Computed values

amine-functionalized monoclinic HfO2(001) bearing 3.8 bridging NH2 and 3.8 bridging OH groups per square nanometer, C atom (bonded to H and 2 C; one of 5 alike) of intact adsorbed aniline, coverage 0.95 per nm²
functional: PBEsol ΔSCF on r2SCAN+rVV10 geometries
remark: its lab check passed, but had no case like this; the surface is metastable, as it has a lower form
C 1s core ionization energy (relative to the vacuum level of the surface with no adsorbate, calibrated using one experimental peak): 289.46 eV

amorphous WO3 with 4.1 OH per nm² (a model of tungsten's native oxide), reaction Ru(cymene)(chd) → Ru(cymene)* + chd (Ru(cymene)(chd) = (1,3-cyclohexadiene)(p-cymene)ruthenium), 1.46 nm² cell, gas at 10 Pa
functional: transition-state theory on HSE06-D3(BJ)//r2SCAN+rVV10
remark: r2SCAN+rVV10 missed its lab check on sticking probabilities; a lower path may exist; an electron probably moves on adsorption; an upper limit; from a constrained structure, not a true saddle; its electronic state is in doubt; one patch of a glass that a learned potential made; the adsorbed molecule is an ion; with estimated vibrations
Ea(from adsorbed state, 250 °C) in the Arrhenius rate law: 2.06 eV
log10 k_fwd (k_fwd in s⁻¹, adsorbed reactant) at 250 °C: -6.3

the gas-phase reaction Te(OH) → Te + OH
functional: ωB97M(2)//PBE0-D3(BJ)
remark: not checked against measurements; spin-orbit coupling is treated only roughly
bond-breaking enthalpy at 298 K: 255.4 kJ/mol

the Al adatom on fcc Al(100), in a larger cell of 175 sites, ideal cut
functional: r²SCAN
remark: not checked against measurements
formation energy relative to the bulk: 0.53 eV

4H-carborundum, platinum replacing silicon (Pt_Si), 4H polytype, hexagonal (h) Si site, charge +2, no free-carrier scattering, 1e20 defects/cm³
functional: PBEsol (partly with r2SCAN force constants) + T-matrix and Boltzmann transport
remark: the same calculation in r2SCAN missed its lab check on dopants that give free carriers; the defect's scattering is probably a little low; from a small supercell, whose images affect the defect strongly
phonon thermal conductivity normal to the c-axis at 300 K: 133 W/(m K)
lattice contribution to the thermal conductivity in the c direction at 300 K: 118 W/(m K)

gas-phase reaction Cu(P(CH3)3)Cp → Cu(P(CH3)3) + Cp
functional: ωB97M(2)//PBE0-D3(BJ)
remark: not checked against measurements
ΔH_rxn at 298 K: 396.0 kJ/mol

ZrO2 in P42/nmc, Zn on Zr's site, with the pure elements as reservoirs
functional: HSE06
remark: a hybrid suits this metal reservoir poorly; not checked against measurements
defect formation energy E^f for a mid-gap Fermi level: 7.23 eV
energetically most favorable charge state, Fermi level halfway between VBM and CBM: -2 e
formation energy (charge 0, Fermi level at VBM): 9.67 eV
formation energy (charge -2, Fermi level at VBM): 12.97 eV

amorphous Ga2O3, O atom (bonded to 3 Ga; 3.98 Å from the defect) at an O vacancy holding two H (charge 0; as two H on metals; the missing O was bonded to 4 Ga; nearest metals Ga at 1.8 Å, Ga at 2.1 Å, Ga at 2.2 Å, Ga at 2.3 Å and Ga at 3.2 Å)
functional: r²SCAN
remark: not checked against measurements; a learned potential made the glass; with the core hole its sign may differ
O 1s binding energy shift in the initial-state approximation, relative to the O mean in the pristine film: -0.46 eV
O 1s binding energy shift without final-state effects, relative to the same atom in the absence of the defect: 0.25 eV

gas-phase electron-impact dissociative ionization Zr(OH) + e⁻ → OH⁺ + Zr + 2e⁻
functional: CCSD(T)//ωB97X-D3(BJ)
remark: not checked against measurements; an atom's spin-orbit lowering may be too small
thermochemical reaction threshold ΔE(0 K): 18.22 eV

gaseous SiCl4(PMe3), name: tetrachloro(trimethylphosphine)silicon
functional: ωB97X-D3(BJ)
net Hirshfeld charge on the Si atom: 0.26 e
minimum Hirshfeld charge on a single Cl atom: -0.20 e
highest q_Hirshfeld among the Cl atoms: -0.14 e
Hirshfeld charge on the trimethylphosphine ligand: 0.35 e

zinc blende boron nitride, carbon replacing nitrogen (C_N), charge -1, atom: N with 4 B at 1.54 to 1.59 Å, 2.6 Å from the defect
functional: r2SCAN ΔSCF
remark: such values missed their lab check
N 1s binding energy shift with respect to the pristine bulk: -0.83 eV
initial-state component of the nitrogen 1s XPS chemical shift, referenced to the defect-free host: -0.82 eV
final-state term of the N 1s CLS (referenced to the defect-free bulk): -0.01 eV

gas-phase reaction GeH3(NEt2) → GeH4 + EtN=CHMe
functional: PBE0-D3(BJ)
imaginary frequency of the transition state (absolute value): 905 cm-1
breaking C-H bond length in the transition state: 2.023 Å
breaking Ge-N bond length in the transition state: 1.998 Å
r‡(Ge···H), forming: 1.908 Å

the gas-phase ion-pair formation e⁻ + IrCp(C2H4) → Ir(C2H4)⁺ + Cp⁻ + e⁻
functional: ωB97M-V//ωB97X-D3(BJ)
remark: not checked against measurements
thermochemical reaction threshold ΔE(0 K): 9.50 eV

the reaction Ru(C6H6)(chd)* → Ru(cyclo[CCHCHCHCHCH])(chd)* + H* on Ru(0001) precovered with 10.1 H per nm², 1.59 nm² cell, chd: 1,3-cyclohexadiene
functional: harmonic transition-state theory on optB88-vdW//rev-vdW-DF2
remark: the same calculation in rev-vdW-DF2 missed its lab check on clean surfaces' barriers; the search may have missed a lower arrangement of the layer; may be too fast, as any rise to the separated fragments isn't counted
log₁₀ of the forward rate constant kf (s⁻¹) at 200 °C: 6.7
log₁₀ of the forward rate constant kf (s⁻¹) at 300 °C: 7.8
log₁₀ of the forward rate constant kf (s⁻¹) at 400 °C: 8.6

amorphous Si3N4 bearing 4.3 NH2 groups and 4.3 NH groups per square nanometer, C atom (bonded to 3 H and N; one of 8 alike) of intact adsorbed Sn(NMe2)4, coverage 0.86 per nm²
functional: r2SCAN on r2SCAN+rVV10 geometries
remark: one small patch, and a learned potential made the glass; the surface is metastable, as it has a lower form; partly dissociated, with a bond stretched by over 18%; a bond of the surface opens
ground-state Bader charge of C: 0.36 e
final-state partial charge on C from Bader analysis, including the charge of the core hole: -0.78 e
increase in the adsorbate's Bader electron population with the core hole (an overestimate of the charge transfer): 0.10
CLS_max − CLS_min for C 1s over like atoms (initial state): 0.34 eV

gaseous GaHMeCl, name: chlorohydrido(methyl)gallium
functional: ωB97M-V//ωB97X-D3(BJ)
weight of Ga-centered 4p orbitals in the relaxed anion's excess-electron orbital: 52 %
weight of Ga-centered 4s orbitals in the relaxed anion's excess-electron orbital: 19 %
weight of H-centered 1s orbitals in the relaxed anion's excess-electron orbital: 8 %
weight of Cl-centered 3p orbitals in the relaxed anion's excess-electron orbital: 7 %
weight of C-centered 2p orbitals in the relaxed anion's excess-electron orbital: 5 %
excess-electron orbital weight outside the occupied free-atom shells (relaxed anion): 8 %

gaseous TaEtCl, name: chloro(ethyl)tantalum
functional: ωB97M-V//ωB97X-D3(BJ)
remark: a ground state's spin is unsure
Ta 6s contribution to the hole orbital after ionisation without geometry relaxation: 49 %
Ta 5d contribution to the hole orbital after ionisation without geometry relaxation: 45 %
root-mean-square radius of the orbital emptied on vertical ionisation: 1.7 Å

amorphous In-Zn-O with In:Zn = 2:1, O vacancy (charge +1; the missing O was bonded to 1 In and 2 Zn; nearest metals Zn at 1.8 Å, In at 2.1 Å, Zn at 2.5 Å, In at 3.5 Å and In at 3.5 Å)
functional: HSE06
remark: not checked against measurements; a learned potential made the glass
energy with respect to the mean of the two adjacent charge states (positive means this state is never stable): 0.93 eV

wurtzite Ga0.815Sc0.185N, 180° domain wall, (21-30) wall plane, an IDB* with a kink every 2½ cells, whose step moves those kinks, one random arrangement of 216 sites
functional: HSE06 on r2SCAN+rVV10 geometries
remark: not checked against measurements
γDW: 268 mJ/m²

interstitial N2 in a-InGaZnO with In:Ga:Zn = 3:1:2, at a site beside a void where it rests at charge 0 as an N2 molecule, with N bonded to Zn at 2.48 Å, and N bonded to no metal, Fermi level at the conduction band minimum, against N2 gas
functional: HSE06 (relaxed in HSE06)
remark: a learned potential made the glass; not checked against measurements; without dispersion; one site in one model; includes a lasting rearrangement of the glass
formation energy at charge 0: 2.05 eV

the reaction CH3O* → CH3* + O* on Mo/N-terminated β-Mo2N(001)
functional: harmonic transition-state theory on RPBE//rev-vdW-DF2
log₁₀ of the forward rate constant kf (s⁻¹) at 200 °C: -2.9
log₁₀ of the forward rate constant kf (s⁻¹) at 300 °C: -0.1
log₁₀ of the forward rate constant kf (s⁻¹) at 400 °C: 1.8
log10 of the backward rate constant in site⁻¹ s⁻¹ at 300 °C and unit coverages: -4.1

HfSiO4 in I41/amd, Al on Si's site, net spin 2 μB at charge +1 and 1 μB at charge 0
functional: DD-r2SCAN + one-dimensional multiphonon theory with HSE06 coupling
remark: the same atoms are lower as another defect; the carrier changes its orbital on the way; from an extrapolated curve; near or past the s-wave limit, so it only shows fast capture; such values missed their lab check badly, and real capture can be far faster
σp (direct multiphonon, 300 K, q = 0): 1.3e-14 cm²

gas-phase reaction SiCl3(NHEt) → SiCl3(NH2) + C2H4
functional: PBE0-D3(BJ)
remark: not checked against measurements
heat of reaction at 298 K (ΔH, negative if exothermic): 85.9 kJ/mol
entropy change of the reaction at 298 K and 1 bar: 158 J/(mol K)

a-InGaZnO4 obtained at a quenching rate of 270 K ps⁻¹, O atom (bonded to 2 Ga and 1 Zn; 2.62 Å from the defect) at interstitial H (charge -1; as H on metal; nearest metals Zn at 1.6 Å, Ga at 2.4 Å, Ga at 2.6 Å, Zn at 3.3 Å and Zn at 3.4 Å)
functional: r²SCAN
remark: such values missed their lab check; a learned potential made the glass; usually not the lowest form at this charge; includes a lasting rearrangement of the glass
¹⁷O QCC (C_Q): 5.21 MHz
electric-field-gradient (EFG) asymmetry η: 0.31